Crystal & Symmetry & Method & Band gap Eg neglecting spin-orbit coupling (r2SCAN) [eV] \\
\hline
TlCrO4 & Pnma & r²SCAN & 2.30 \\
germanium monoxide & Pca2_1 & r²SCAN & 2.22 \\
AgSc(SeO3)2 & Pnma & r²SCAN & 4.05 \\
CsNbN2 & Fd-3m & r²SCAN & 2.01 \\